Computed values

ordered Mg0.8Zn0.2O(001) surface (Immm), 22.4 Å thick / RPBE / ionization potential (IP) 4.11 eV
KAu4Ge2 (I4/mcm) / PBE / calculated density 10.16 g/cm³ / mean NN distance 2.744 Å / cell parameter a 8.938 Å / c-axis lattice parameter 7.957 Å / average distance between Ge and its 8 nearest neighbours 2.863 Å
GeSi2N4 (Cc), neutral N vacancy (site 2 of 4), 28-atom cell, from the pure elements / MACE-MPA-0 (machine-learned potential) / defect formation enthalpy ΔHf 2.46 eV
orthorhombic platinum silicide(010) surface, 9.1 Å thick / LDA / vacuum work function 5.22 eV; vs measured: PtSi (Pnma): work function 5.4 eV (300 K)
Fe2SbAsS2 (P21) / r2SCAN (remark: doubtful: it includes the strain energy of another functional's geometry) / enthalpy of mixing ΔH_mix from the P21/c end members FeSbS and FeAsS 27.25 meV per atom
TaSn3Se8 (C2/m), 2D sheet, 1 ML / r²SCAN+rVV10 / theoretical energy gap 0.00 eV
TaNbAl6 (C2/m), (010) surface, 7.7 Å film / PBE (remark: doubtful: it includes the strain energy of another functional's geometry) / surface formation energy 2.09 J/m²
Ti3Co3Ge2Si (P3), neutral vacancy on the Co sublattice (VCo), 27 atoms per supercell, pure elements as reference / AM05 (remark: doubtful: it includes the strain energy of another functional's geometry) / defect formation enthalpy ΔHf 1.96 eV
RhCo4 (I4/m) / RPBE (remark: doubtful: it includes the strain energy of another functional's geometry) / E_form 0.08 eV atom⁻¹
ZrCuSiAs(100) surface (P4/nmm), 5.5 Å thick / PBEsol / surface formation energy 1.91 J/m²
ordered ZnS0.6Se0.2Te0.2(010) surface (Imm2), 5.9 Å thick / r2SCAN / E_vac − E_CBM 3.48 eV
δ-hafnium nitride(110) surface, 14.5 Å thick / PBE / vacuum work function 3.70 eV; vs measured: HfN (Fm-3m): work function 3.7 eV